DFT results

compound; case; theory; remark; Bader effective charge of the reacting O atom at the reaction's saddle point [e]; Bader effective charge of the reacting Al atom at the reaction's saddle point [e]; Bader effective charge of the reacting F atom at the reaction's saddle point [e]; Bader effective charge of the reacting H atom at the reaction's saddle point [e]
fluorinated α-Al2O3(1-102), with 8.2 terminal F and 8.2 bridging F per nm²; etch step *AlF3 + HF(g) → *AlF3-F + H (on 1 O) (HF splitting its H-F bond), 1.22 nm² cell; r2SCAN+rVV10; "the saddle covers only a later part of the step; the surface is metastable, as it has a lower form; charges from the smooth valence density"; -1.59; 2.54; -0.78; 0.71